r2SCAN+rVV10 run on intermetallic Mg₂IrSn (space group P4₂/mnm, #136) finished: mass density = 7.01 g cm⁻³, energy relative to competing phases = 88 meV/atom, atomization energy per atom = 4.02 eV atom⁻¹, total DOS at the Fermi energy = 0.22 per eV per atom
r²SCAN run on palladium platinum sulfide (PdPt₄S₅) (space group P4₂/mmc, #131) finished: mass density = 9.30 g cm⁻³, energy relative to competing phases = 1 meV/atom, atomization energy per atom = 4.69 eV atom⁻¹